Computed values

[r2SCAN meta-GGA] Cu4CaP2 (P4_2/mnm): interband ε2 (0.5 eV) = 11, interband ε2 (0.75 eV) = 7.8, interband ε2 (1 eV) = 13, interband ε2 (1.25 eV) = 22, interband ε2 (1.5 eV) = 16, interband ε2 (2 eV) = 16
[r2SCAN meta-GGA] NbZr3Sb (C2/m): interband ε2 (3 eV) = 15, interband ε2 (5 eV) = 11
[r2SCAN meta-GGA] Ru5ZrSc2Si2 (P4/mbm): interband ε2 (3 eV) = 20, interband ε2 (5 eV) = 14
[r2SCAN meta-GGA] Al5Pt4Sr2 (Fmmm): interband ε2 (0.5 eV) = 56, interband ε2 (0.75 eV) = 58, interband ε2 (1 eV) = 39, interband ε2 (1.25 eV) = 29, interband ε2 (1.5 eV) = 28, interband ε2 (2 eV) = 16